Simulation summary

* TaNO (C2/m, No. 12), (001) face, film thickness 19.2 Å: PBE (remark: doubtful: it includes the strain energy of another functional's geometry) specific surface energy 1.10 J/m^2
* ordered Ga0.125Al0.875 (Cmmm, No. 65), point defect Si_Ga, sublattice concentration 1/4: revPBE+D3(BJ) DOS near EF (about ±0.4 eV) 0.379 states/eV per atom